Compound, Symmetry, Method, Remark, Electron band mass [mₑ]
HgMg3Te3Se, R3m, LDA, -, 0.12
LiC₂N₃, "Cmcm, no. 63", LDA, doubtful, 1.04